DFT results

Ag<sub>2</sub>WSe<sub>4</sub> in I-42m, 2D slab, 1-layer-thick film by optB86b-vdW → E<sub>vac</sub> − E<sub>VBM</sub> 5.19 eV
Sn<sub>4</sub>GeSi<sub>9</sub> in Cm, neutral vacancy on the Sn sublattice (V<sub>Sn</sub>) (site 1 of 4), calculated in a cell of 42 atoms by HSEsol → DOS near E<sub>F</sub> (about ±0.4 eV) 0.132 states/eV per atom